DFT results

r²SCAN+rVV10 shifted to the HSE06 gap gives In₄SnSe₄ (Pa-3, no. 205) a long-wavelength index of refraction of 2.96, an optical dielectric constant of 8.78, a refractive index n (λ = 589 nm) of 3.46, a threshold energy for direct absorption of 1 per micrometer of 1.75 eV, a calculated blueshift of the absorption onset from the bandgap of 0.03 eV and a threshold energy for direct absorption of 10 per micrometer of 2.54 eV.